Simulation summary

## tetragonal BaCdSbF [P4/nmm]
Boltzmann equation in r2SCAN results
off-diagonal share of the lattice thermal conductivity at 300 K from r2SCAN Boltzmann transport: 4.58 %
ratio of κ_L in the most conductive direction to that in the least conductive at 300 K (Boltzmann transport, r²SCAN): 1.62
lattice thermal conductivity along the least conductive direction at 300 K (BTE, r2SCAN): 1.52 W/(m K)
average frequency-normalised phonon linewidth at 300 K (Boltzmann transport, r2SCAN): 3.32 %
r²SCAN-calculated mean κ_ph at 300 K: 2.1 W/(m K)